{"formula": "tetragonal intermetallic La3RuZn2", "sg": "P4/mmm", "xc": "rev-vdW-DF2", "remark": "without LO-TO splitting", "maximum zone-center phonon frequency (no LO-TO splitting) [1/cm]": 130}
{"formula": "monoclinic strontium chromium niobium oxide (Sr2CrNbO6)", "sg": "C2/m", "case": "+1% uniaxial strain along [010]", "xc": "PBEsol", "remark": "not the ground state; without LO-TO splitting", "maximum zone-center phonon frequency (no LO-TO splitting) [1/cm]": 799}